Computed values

We ran rSCAN on an atomically thin sheet of 1T-Nb2CS2 (layer count 3) and found that its work function is 5.86 eV. We ran HSE06 hybrid DFT on the (11-20) face of ordered Hg0.5Zn0.5Te (space group R3m) (t_film = 8.9 Å) and found that its computed minimum vertical band gap is 1.835 eV.